Simulation summary

Hf substituting for Si close to the interface of SiO2 with the polar 4H-SiC surfaces, 2.5 Å into the amorphous SiO2 from interface 2, the C face, (000-1), of 4H-SiC against SiO2, at a site bonded to 1 C + 3 O by TASK (remark: one site in one model; a metastable level in HSE06; includes a wider rearrangement of the stack; its rebonding leaves an atom further out short of a bond; the same calculation in HSE06 missed its lab check) -> ε(+1/0) − E_VBM, 4H-SiC 1.31 eV, ε(0/-1) − E_VBM, 4H-SiC 0.64 eV